Calculated properties

crystal, symmetry, functional, magnetic moment per atom [Bohr magnetons per atom]
LiCrGeO4, Pmc21, r²SCAN+U, 0.00
ThCr2Si2-type LuIr2Si2, -, r²SCAN, 0.00
BaNH (barium imide), Ibam, r²SCAN+rVV10, 0.00
Ba2PdO3, Immm, r²SCAN, 0.00
BiOF, Fddd, PBEsol, 0.00
Ga5Ge3Te4, Pmn21, r²SCAN+rVV10, 0.00
Cu2MgTe2, P-3m1, r²SCAN, 0.00
CdIBr, P-3m1, r²SCAN+rVV10, 0.00